Simulation summary

We ran r²SCAN+rVV10 on PtNiZnMgS$_4$ [#6] and found that its highest magnetic moment on any atom is 0.97 μB, its saturation magnetization is 0.00 T, its absolute DOS spin polarization at E$_F$ is 0.00 % and its energy of the lowest non-ferromagnetic order relative to the ferromagnetic state is -8 meV per magnetic atom.

We ran r²SCAN+rVV10 on Re$_3$AuSe$_4$ [#2] and found that its cell volume per atom is 20.7 Å³/atom.

We ran r2SCAN on Cu3O2(BO3) [P21/c] and found that its shear modulus is 59 GPa and its Young's modulus is 155 GPa.

We ran HSE06 on V$_4$Nb$_2$O$_9$ [#9] and found that its calculated band-gap energy is 0.96 eV.

When Sc2Si3 [P6/mmm] is calculated with the learned potential PET-MAD, at its own relaxed structure and not DFT's, the equilibrium volume predicted by a machine-learned interatomic potential is 17.92 Å³/atom, the formation energy from a machine learning potential at its own optimized geometries is -0.606 eV per atom and the ML-potential decomposition energy (negative if stable, all structures relaxed with the same potential) is 93 meV/atom.

When 1T-vanadium diselenide [#164] is calculated with r²SCAN+rVV10, the cell volume per atom is 20.5 Å³/atom.

We ran r²SCAN fit to orders on CsFeO2 [P212121] (transition: Néel) and found that its T_N^MF (total-energy mapping) is 1966 K, its Curie-Weiss temperature from energy mapping is -2203 K, its magnon band width W$_{mag}$ (fit to spin configurations) is 199 meV and its magnon speed from a fit to the energies of magnetic configurations is 64.8 km/s.

We ran r²SCAN+rVV10 on PtK$_2$Cs$_2$C$_2$I$_2$ [#12] and found that its shear modulus is 10 GPa and its Young's modulus is 27 GPa.